Computed values

formula; space group; system; method; surface energy [J/m2]
CoMn4FeN4(100) surface; Cmmm; -; DFT-r2SCAN; 0.91
LiRh2Al(331) surface; Fm-3m; -; DFT-r2SCAN; 2.03
CsMgBe3F9(30-32) surface; P-6c2; -; DFT-r2SCAN; 0.65
Ti3Nb2Fe3Ru2Sb5; Imm2; (110) surface; DFT-PBEsol; 1.92